DFT results

Compound & Case & Method & F-Si-H angle [degrees] \\
\hline
gaseous SiHFCl2 & name: dichlorofluorosilane & ωB97X-D3(BJ) & 109 \\
gaseous SiHF2Cl & name: chlorodifluorosilane & ωB97X-D3(BJ) & 110 \\
gaseous SiHFCl2⁻ & doublet, anion of: dichlorofluorosilane & ωB97X-D3(BJ) & 106 \\